Simulation summary

[DFT (PBEsol)] α-cristobalite SiO2(101) surface with 4.9 single silanol groups per nm², band of the bend of OH bonded to Si (the lower in wavenumber of 2 such; one mode per cell) at the reacting site before the step O-H* + Si(nPr)(OMe)3 → O-Si(nPr)(OMe)2* + MeOH, 1.6 nm² cell (remark: not checked against measurements): infrared intensity I_⊥ (per cell, field perpendicular to the surface plane) = 150 km/mol
[r2SCAN+rVV10] fully H-covered Si(111) surface (one terminal H per first-layer Si), band of the bend of SiH bonded to three Si (8 modes per cell) at the reacting site before the step Si-H* + MoO2Cl2 → Si-MoO2Cl* + HCl, 1.2 nm² cell (remark: not checked against measurements; this method's intensities are noisy on Si and Ge, and weak ones by twofold or more): infrared intensity I_⊥ (per cell, field perpendicular to the surface plane) = 0.0 km/mol